DFT results

r²SCAN gives a Ta_Y center in YAG (YAG) (Ia-3d) a closest tantalum–oxygen distance, charge state 0 of 2.26 Å, a Ta displacement from the ideal lattice site, charge state 0 of 0.00 Å, a closest tantalum–oxygen distance, charge state -1 of 2.24 Å and a Ta displacement from the ideal lattice site, charge state -1 of 0.21 Å.
RPBE//rev-vdW-DF2 gives the reaction hfac* → CHC(CF3)O* + CF3CO* on Rh(111) (hfac: hexafluoroacetylacetonate) (remark: not checked against measurements) a reaction energy with each species adsorbed separately of -0.26 eV.
RPBE on rescaled r²SCAN geometries predicts that H trapped at a vacancy of Ta in Ta2N (P-31m) (remark: not checked against measurements) has a log10 of the vacancy concentration per host atom required to trap 50% of the H at 100 °C of -8.7, a log10 of the vacancy concentration per host atom required to trap 50% of the H at 400 °C of -4.9 and a log10 of the vacancy concentration per host atom required to trap 50% of the H at 800 °C of -3.1.
r²SCAN-D4/SMD//B3LYP-D4 gives the breaking of the Hf-O bond by aqueous F⁻ in hafnium silicate modeled as the cluster Hf(OH)3-OSi(OH)3 (3 added explicit waters, c(etchant) = 1 mol/L, via initial addition of the new group to the metal) (remark: this method missed its lab check; includes the metal's uptake of water; the metal may hold too few waters; forms with a further bridge, which can be much lower, were left out) a Gibbs free energy of the reactant complex relative to the separated reactants at 25 °C of -30.4 kJ/mol, a relative Gibbs energy of TS1 (Hf-F formation, 25 °C, separated reactants taken as zero) of -9.7 kJ/mol, a ΔG for forming the first intermediate, with the bond unbroken and a new non-water ligand on the metal, from the separate reactants at 25 °C of -76.9 kJ/mol, a TS2 free energy vs. free reactants (2 H transfers, 25 °C) of -51.7 kJ/mol, a ΔG of the second intermediate vs. separated reactants (bond intact, new ligand other than H2O on the metal, 25 °C) of -52.1 kJ/mol and a relative Gibbs energy of TS3 (Hf-O scission, 25 °C, separated reactants = 0) of -30.2 kJ/mol.
r²SCAN predicts that MoSi2 (I4/mmm) (C11b structure, under a constant hydrostatic pressure of 4 GPa, in tension along [100], other stresses relaxed, stress and strain counted from the hydrostatic state) (remark: not checked against measurements; approximate; only a few wavevectors were tested) has an ideal strength (true stress, limited by phonon instability) of 40.9 GPa and an engineering strain at which the crystal first becomes unstable in tension of 14.7 %.
LAK + Landauer transport predicts that the (771)/(113) asymmetric tilt interface between two fcc Cu grains in the Σ3 misorientation about [1-10] (remark: the same calculation in r2SCAN missed its lab check) has an areal resistance of 0.100 fΩ m², a 1 − T̄ for electrons incident from the (771) grain (T̄ = mean transmission probability) of 11.7 %, a 1 − T̄ for electrons incident from the (113) grain (T̄ = mean transmission probability) of 8.96 % and an area-normalised Landauer conductance, G/A of 1.031 ×10¹⁵ S/m².
PBEsol gives W-substituted anatase TiO2 with 2 of the Ti atoms replaced and 1 removed in every 8 formula units (lowest-energy configuration found, zero stress, space group P2, axes of the ideal anatase cell with a ≤ b) (remark: the same calculation in PBEsol on the r2SCAN+rVV10 structure missed its lab check) an ε∞ along a of 6.09, an ε∞ (E ∥ b) of 6.09 and a clamped-ion dielectric constant in the c direction of 5.57.
rev-vdW-DF2 predicts that the reaction MoO2Br2(g) + CH3OH(g) → Mo(s) + HCHO(g) + O2(g) + 2 HBr(g) (remark: this method missed its lab check, putting depositions too far uphill) has a reaction energy from total electronic energies of 6.65 eV, a thermodynamic driving force as ΔG of reaction at 200 °C, each gas at 1 bar of 5.10 eV, a thermodynamic driving force as ΔG of reaction at 300 °C, each gas at 1 bar of 4.84 eV and a thermodynamic driving force as ΔG of reaction at 400 °C, each gas at 1 bar of 4.59 eV.
RPBE on rescaled r²SCAN geometries predicts that carbon trapped by the platinum vacancy in PtAl2 (platinum dialuminide) (Fm-3m) (C neighboring 8 Al, incl. Pt vacancy formation, μ_C from CH4 with H2 as product, μ_Pt from pure Pt) (remark: not checked against measurements) has a dissolution energy neglecting zero-point vibrations of 5.17 eV and a solution energy including r2SCAN zero-point energy of 4.56 eV.
optB88-vdW//rev-vdW-DF2 gives the decomposition of surface-bound CH2NH to surface-bound CH2N and hydrogen adatom on Ir(111) (remark: the same calculation in rev-vdW-DF2 missed its lab check) an activation energy (Ea) relative to the adsorbed reactant state of 1.32 eV and an ETS − E(gas-phase reactant) of -0.49 eV.
LAK ΔSCF on r²SCAN geometries gives a Zn atom (neighbours O at 1.94, 1.97, 1.97 and 2.10 Å; nearest metal In at 3.05 Å; 2.45 Å from the defect) at interstitial H (charge +1; as a hydroxyl; nearest metals Zn at 2.3 Å, Zn at 2.5 Å, In at 2.5 Å, In at 2.7 Å and In at 2.9 Å) in amorphous In-Ga-Zn oxide (In:Ga:Zn = 5:1:6) (remark: not checked against measurements; a learned potential made the glass; without the cell's charged background, about 0.2 eV higher per unit of positive charge) a zinc 2p core-level binding energy minus its mean value in the film without defects of 0.61 eV.
ωB97M-V//ωB97X-D3(BJ) predicts that the gas-phase dissociation AlCpMe2 → AlCpMe + CH3 (remark: not checked against measurements) has a D_0 of 3.39 eV.
rev-vdW-DF2 predicts that CH3N(C)CH2 adsorbed on the Al/Co-terminated CoAl(110) surface has a total net Bader charge summed over the adsorbate atoms of -0.74 e, an adsorption-induced work function shift Δφ for a surface area of 0.91 nm² per adsorbate of -1.00 eV and a wavenumber of the stiffest harmonic adsorbate mode of 3036 cm^-1.
HSE06-D3(BJ)//r²SCAN+rVV10 predicts that the reaction O-H* + Sn(NMe2)4 → O-Sn(NMe2)3* + HNMe2 (first ligand exchange) on hydroxylated bixbyite In2O3(111) with 3.4×10¹⁴ cm⁻² bridging OH groups (surface cell area 1.78 nm²) (remark: r2SCAN+rVV10 missed its lab check on barriers; a barrierless path may exist) has a transition-state energy relative to the adsorbed state of 0.21 eV, an ETS relative to separated reactants of -1.74 eV, a reverse barrier from the adsorbed products of 0.68 eV and a maximum uphill energy along the full pathway through desorption, from any state to any later one of 0.32 eV.
r²SCAN gives a Gd_Sn center in rutile tin dioxide an unpaired electron count excluding 4f shells at charge 0 of 1 and an unpaired electron count excluding 4f shells at charge -1 of 0.0.
LC-ωPBE-D3(BJ)/SMD//B3LYP-D4 gives H3O⁺-mediated Ga–P bond hydrolysis in Ga(OH)2(H2O)–PH2 (GaP cluster model) in aqueous solution (1 M etchant, +2 explicit H2O, hydrolytic cleavage) (remark: this method missed its lab check; in ωB97M-V/SMD it lies below a neighboring minimum, so is no barrier from that side; the vibrations don't confirm a saddle; includes the metal's uptake of water; the metal may hold too few waters) a ΔG_TS2 relative to the free reactants (Ga-P breaking, T = 25 °C) of -11.1 kJ/mol.
optB86b-vdW on r²SCAN geometries predicts that Ni on N's site in WN (Pm-3m) (remark: not checked against measurements) has a defect formation energy of dissolved Ni, chemical potentials set by bulk Ni and N2 of 2.97 eV.
r²SCAN predicts that an O atom (bonded to 3 In and 1 Zn; 3.33 Å from the defect) at an O vacancy (charge +2; the missing O was bonded to 2 In and 1 Zn; nearest metals Zn at 2.2 Å, In at 2.3 Å, In at 2.7 Å, Zn at 3.2 Å and In at 3.3 Å) in amorphous phase of In-Ga-Zn-O with 5:1:3 cation stoichiometry (remark: not checked against measurements; a learned potential made the glass; without the cell's charged background, about 0.2 eV higher per unit of positive charge; with the core hole its sign may differ) has an initial-state chemical shift of the O 1s binding energy from its mean in the defect-free film of 0.09 eV and an initial-state O 1s core-level binding energy shift relative to the same atom in the defect-free structure of 0.23 eV.
harmonic transition-state theory on optB88-vdW//rev-vdW-DF2 predicts that the reaction of adsorbed TaBr2 with adsorbed H to form adsorbed TaBr and adsorbed HBr on the Si-terminated (10-12) facet of TaSi2 (remark: the same calculation in rev-vdW-DF2 missed its lab check on barriers) has a log10 of the site-normalized forward rate constant in s⁻¹ at unit coverages, 200 °C of -3.0, a log10 of the site-normalized forward rate constant in s⁻¹ at unit coverages, 300 °C of -0.2, a log10 of the site-normalized forward rate constant in s⁻¹ at unit coverages, 400 °C of 1.8 and a log10 of the backward rate constant in site⁻¹ s⁻¹ at 300 °C and unit coverages of 11.2.
transition-state theory on rev-vdW-DF2//r²SCAN+rVV10 gives trimethylaluminium adsorbed on a full inhibitor layer of bis(dimethylamino)dimethylsilane (bound by SiMe2(NMe2)2 → SiC6H17N2* + ½ H2; 1.9 per nm²), less one molecule per cell, on bare ruthenium(0001) (1.57 nm² supercell, gas pressure 10 Pa) (remark: not checked against measurements; with estimated vibrations) a common logarithm of the fraction of sites occupied by the intact molecule at equilibrium at 250 °C, disregarding reactions of 0.0.
transition-state theory on optB88-vdW//r²SCAN+rVV10 predicts that the reaction N-H* + HfCl4 → N-HfCl3* + HCl at a full inhibitor layer of acetylacetone (enol) (bound by Hacac + NH2* → C5H7O2* + NH3; 3.4 per nm²) on amorphous Si3N4 surface with 4.3 NH2 nm⁻² and 4.3 NH nm⁻² (1.16 nm² supercell, gas pressure 10 Pa) (remark: not checked against measurements; an unconfirmed saddle; its edge-sharing tetrahedra may be unusually reactive; one patch of a glass that a learned potential made; the slab has a lower form; with estimated vibrations) has a log10 of the net turnover frequency in s⁻¹ at 150 °C, neglecting competing reactions of -23.3, a log10 of the net turnover frequency in s⁻¹ at 250 °C, neglecting competing reactions of -17.2 and a log10 of the net turnover frequency in s⁻¹ at 350 °C, neglecting competing reactions of -14.6.
RPBE on r²SCAN+rVV10 geometries predicts that single Mo atom on freestanding single-vacancy (SV) graphene, one C atom removed (remark: the same calculation in r2SCAN+rVV10 missed its lab check) has a binding strength at the deepest site, measured from the isolated atom (positive if bound) of 6.66 eV, an ETS − E_free atom for penetration through the sheet of -2.41 eV, a lowest-energy-site energy with respect to an adatom on the pristine monolayer of -6.84 eV and an energy of the penetration transition state referenced to the adatom on the pristine sheet of -2.58 eV.
transition-state theory on rev-vdW-DF2//r²SCAN+rVV10 predicts that the reaction O-[C5H13O2Si]* + MoOCl4 → O-MoOCl3* + [C5H13O2Si]Cl at a full inhibitor layer of trimethoxy(propyl)silane (bound by Si(nPr)(OMe)3 + H* → SiC5H13O2* + CH4O; 2.8 per nm²) on amorphous SiO2 surface with an OH density of 4.1 nm⁻² (1.45 nm² supercell, gas pressure 10 Pa) (remark: not checked against measurements; one patch of a glass that a learned potential made; the slab has a lower form; with estimated vibrations) has an Arrhenius activation energy at 400 °C, relative to the adsorbed state of 1.92 eV, a log10 k_fwd (k_fwd in s⁻¹, adsorbed reactant) at 400 °C of -2.7, a base-10 logarithm of the reverse rate coefficient in s⁻¹ at 400 °C of 2.9 and a log10 of the reactive uptake coefficient at 400 °C of -16.7.
PBEsol gives gallium interstitial migration in B1 magnesium oxide (path: the lowest for long-range travel, charge +1) (remark: a rival form or path lies close; not checked against measurements) a migration volume (positive if pressure raises the barrier) of 2.8 Å3, a strain derivative of the migration barrier for biaxial strain in the (001) plane (tensile positive), minimum over orientations of -210 meV/%, a maximum ∂Em/∂ε_biax over orientations, (001) plane, tensile strain positive of 48 meV/%, a min. dE_m/dε over orientations (uniaxial stress ∥ [110], tensile ε > 0) of -151 meV/% and a max. dE_m/dε over orientations (uniaxial stress ∥ [110], tensile ε > 0) of 23 meV/%.